Simulation summary

With DFT (PBEsol), we obtain for Cd2Al7GeAs8S2 in Pm (close pair) (remark: doubtful: a label or description may not fit the structure that was computed) an energy change ΔE on forming the pair from isolated defects of -0.154 eV.